First-principles data

DFT-r2SCAN gives glassy silicon scandium oxynitride (Sc/(Si+Sc) = 0.08, N/(N+O) = 0.36) (remark: a learned potential made the glass) an energy of formation (E_form) of -2.184 eV atom⁻¹.